First-principles data

compound	space group	method	result
melilite-type CoGe2O7Sr2	-	r2SCAN meta-GGA	density 4.59 g/cc; E_hull (compound itself excluded from the hull) 9 meV per atom; cohesive energy (E_coh) 5.29 eV per atom
WOI3	P42/mnm	r²SCAN+U+rVV10	density 6.33 g/cc; E_hull (compound itself excluded from the hull) -38 meV per atom